{"compound": "Ga2Na2OSe3", "space_group": "C2", "method": "SevenNet-0 (machine-learned potential)", "enthalpy of formation [eV atom⁻¹]": -1.1}
{"compound": "ZrGeO4", "space_group": "C2/m", "method": "HSE06", "enthalpy of formation [eV atom⁻¹]": -2.6}